Simulation summary

When AlCuNiZr (space group F-43m) (biaxial ε_∥ = +1.5%, (001) plane) is calculated with rev-vdW-DF2, the DOS within ~0.2 eV of E_F is 0.459 states/eV per atom, the mean Fermi speed is 3.669 10⁵ m/s, the energy difference ΔE with respect to the unstrained lattice is 2.995 meV/atom and the mean in-plane stress (negative in compression) is 2.389 GPa.
When ordered PbS0.75Se0.75Te0.5 (space group P3m1) is calculated with r2SCAN+rVV10, the softest optical mode frequency at q = 0 (negative if unstable) is -59.28 cm^-1.